Simulation summary

PBEsol on r²SCAN geometries run on W(100) without adsorbates, one impact of a neutral 8 eV He atom, incident along the normal, on a line that passes 1.29 Å from W at the top and 1.64 Å from W at the top, slab at 0 K, at the moment of the greatest force on the projectile (remark: not checked against measurements; one trajectory, not a mean) finished: E_pot relative to the resting slab plus the isolated projectile = 3.60 eV
DFT (r2SCAN) run on Mo(110) without adsorbates, one impact of a neutral 25 eV Kr atom, incident along the normal, on a line that passes 0.87 Å from Mo at the top and 0.84 Å from Mo 2.1 Å below the top, slab at 0 K, at the moment of the greatest force on the projectile (remark: not checked against measurements; one trajectory, not a mean) finished: E_pot relative to the resting slab plus the isolated projectile = 12.36 eV